B$_8$P$_6$SbAs (Amm2) (-2.4% uniaxial deformation along [001]) was studied in PBEsol, where its calculated E$_g$ equals 0.68 eV.